Calculated properties

Task: estimate the HISS result for Au₃Zn [P4/mmm].
Answer: density of states within about 0.2 eV of the Fermi energy 0.231 states/eV per atom and mean Fermi velocity ⟨v_F⟩ 12.64 10⁵ m/s